We ran ωB97M-V//ωB97X-D3(BJ) on the gas-phase abstraction by O from Ir(N,N'-dimethylacetamidinate)(CO)2, giving Ir(CH3NC(CH3)NCH2)(CO)2 + OH (Me-amd: N,N'-dimethylacetamidinate) (remark: this method missed its lab check on transition metals' reaction enthalpies) and found that its reaction enthalpy at 298 K is -64.6 kJ/mol, its Gibbs energy of reaction at 100 °C and 1 bar is -68.3 kJ/mol, its Gibbs energy of reaction at 200 °C and 1 bar is -70.3 kJ/mol, its Gibbs energy of reaction at 300 °C and 1 bar is -72.4 kJ/mol and its Gibbs energy of reaction at 400 °C and 1 bar is -74.8 kJ/mol.
We ran CCSD(T)//ωB97X-D3(BJ) on the protonolysis reaction GeCl4(g) + H2O2(g) → GeCl3OOH(g) + HCl(g) and found that its reaction enthalpy at 298 K is 25.0 kJ/mol.
When gas-phase Ta(N(CH3)2)5 + CH3 -> Ta(CH3NCH2)(N(CH3)2)4 + CH4 is calculated with ωB97M-V//ωB97X-D3(BJ) (remark: this method missed its lab check on transition metals' reaction enthalpies), the reaction enthalpy at 298 K is -73.9 kJ/mol, the Gibbs energy of reaction at 100 °C and 1 bar is -76.2 kJ/mol, the Gibbs energy of reaction at 200 °C and 1 bar is -76.8 kJ/mol, the Gibbs energy of reaction at 300 °C and 1 bar is -77.3 kJ/mol and the Gibbs energy of reaction at 400 °C and 1 bar is -77.7 kJ/mol.
When the protonolysis reaction Ti(NH2)F3(g) + NH3(g) → Ti(NH2)2F2(g) + HF(g) is calculated with PW6B95-D3(BJ)//ωB97X-D3(BJ) (remark: the same calculation in ωB97M-V missed its lab check on transition metals' reaction enthalpies), the reaction enthalpy at 298 K is 98.1 kJ/mol.
When the protonolysis reaction SiHCl2OH(g) + H2O(g) → SiCl2(OH)2(g) + H2(g) is calculated with PW6B95-D3(BJ)//ωB97X-D3(BJ), the reaction enthalpy at 298 K is -98.5 kJ/mol.
We ran r2SCAN-D4//ωB97X-D3(BJ) on the gas-phase protolysis Nb(OH)F4 + H2O → Nb(OH)2F3 + HF (remark: the same calculation in ωB97M-V missed its lab check on transition metals' reaction enthalpies) and found that its reaction enthalpy at 298 K is 34.4 kJ/mol.
When the protonolysis reaction MoCl2I3(g) + HI(g) → MoClI4(g) + HCl(g) is calculated with PW6B95-D3(BJ)//ωB97X-D3(BJ) (remark: the same calculation in ωB97M-V missed its lab check on transition metals' reaction enthalpies), the reaction enthalpy at 298 K is -13.3 kJ/mol.
When the gas-phase reaction HfCp2Cl2 + HOSiH2OSiH2OH → Hf(OSiH2OSiH2OH)CpCl2 + CpH (second reactant: a molecular model of a pair of neighbouring silanols; surface modeled: silica) is calculated with PW6B95-D3(BJ)//ωB97X-D3(BJ) (remark: not checked against measurements; the new group bends back onto the metal, which a surface may not allow), the reaction enthalpy at 298 K is -28.2 kJ/mol.
We ran PW6B95-D3(BJ)//ωB97X-D3(BJ) on the protonolysis reaction SiCl2(OCH3)2(g) + CH3OH(g) → SiCl(OCH3)3(g) + HCl(g) and found that its reaction enthalpy at 298 K is -20.5 kJ/mol.
When the gas-phase oxidative addition Ir(hfac)(CO)2 + N2H4 → Ir(hfac)(NH2)2(CO)2 (hfac: hexafluoroacetylacetonate) is calculated with PBE0-D3(BJ)//ωB97X-D3(BJ) (remark: the same calculation in ωB97M-V missed its lab check on transition metals' reaction enthalpies), the reaction enthalpy at 298 K is -27.3 kJ/mol.
When the protonolysis reaction Al(CH3)ClF(g) + HF(g) → AlClF2(g) + CH4(g) is calculated with ωB97M-V//ωB97X-D3(BJ), the reaction enthalpy at 298 K is -160.8 kJ/mol, the Gibbs energy of reaction at 100 °C and 1 bar is -154.4 kJ/mol, the Gibbs energy of reaction at 200 °C and 1 bar is -152.7 kJ/mol, the Gibbs energy of reaction at 300 °C and 1 bar is -150.9 kJ/mol and the Gibbs energy of reaction at 400 °C and 1 bar is -148.9 kJ/mol.
We ran r2SCAN-D4//ωB97X-D3(BJ) on the gas-phase protonolysis WOCl4 + HN(CH3)2 → WO(N(CH3)2)Cl3 + HCl (remark: the same calculation in ωB97M-V missed its lab check on transition metals' reaction enthalpies) and found that its reaction enthalpy at 298 K is -22.1 kJ/mol.
We ran CCSD(T)//ωB97X-D3(BJ) on the gas-phase protolysis Hf(NH2)Cl3 + NH3 → Hf(NH2)2Cl2 + HCl (remark: the same calculation in ωB97M-V missed its lab check on transition metals' reaction enthalpies) and found that its reaction enthalpy at 298 K is 81.7 kJ/mol.
We ran ωB97M-V//ωB97X-D3(BJ) on the gas-phase ligand exchange Ir(hfac)(CO)2 + SiH2Cl2 → IrCl(CO)2 + SiH2ClOC(CF3)(CHC(CF3)(O)) (hfac: hexafluoroacetylacetonate) (remark: not checked against measurements) and found that its reaction enthalpy at 298 K is 113.4 kJ/mol, its Gibbs energy of reaction at 100 °C and 1 bar is 100.7 kJ/mol, its Gibbs energy of reaction at 200 °C and 1 bar is 97.6 kJ/mol, its Gibbs energy of reaction at 300 °C and 1 bar is 94.6 kJ/mol and its Gibbs energy of reaction at 400 °C and 1 bar is 91.7 kJ/mol.
When the vapor-phase conversion of WHCl5 and AlH3 into WH2Cl4 and AlH2Cl by exchange of ligands is calculated with CCSD(T)//ωB97X-D3(BJ) (remark: not checked against measurements), the reaction enthalpy at 298 K is -138.3 kJ/mol.
We ran ωB97M-V//ωB97X-D3(BJ) on the gas-phase ligand exchange Hf(CH3O)4 + SiH3N(CH3)2 → Hf(N(CH3)2)(CH3O)3 + SiH3OCH3 (remark: not checked against measurements) and found that its reaction enthalpy at 298 K is 31.7 kJ/mol, its Gibbs energy of reaction at 100 °C and 1 bar is 26.2 kJ/mol, its Gibbs energy of reaction at 200 °C and 1 bar is 24.5 kJ/mol, its Gibbs energy of reaction at 300 °C and 1 bar is 22.7 kJ/mol and its Gibbs energy of reaction at 400 °C and 1 bar is 20.8 kJ/mol.